Computed values

MoS2: monolayer MoS2 with 1 Cl, 1 N and 1 H added, and 1 S removed, structure b94105 by our DFT code (PBEsol) => energy change from the start -1.57 eV
cubic CuSe2 by DFT (r2SCAN) => magnetic moment 0.00 Bohr magnetons per atom
Pt3Rh/Pt(111) under +2% strain at 200 °C by VASP (RPBE) => εd -1.95 eV, lowest energy of exchange with the subsurface layer -0.30 eV, adsorption energy per adsorbed CO -1.73 eV, metal–adsorbate stretching frequency of CO adsorbed atop 509 cm^-1, C-O stretch freq. (CO, top site) 2047 cm^-1
Σ5(210) symmetric tilt grain boundary of Ag with segregated B and Y by our DFT code (PBE) => work of separation W_sep 1.68 J m⁻², expansion normal to the grain boundary 1.01 Å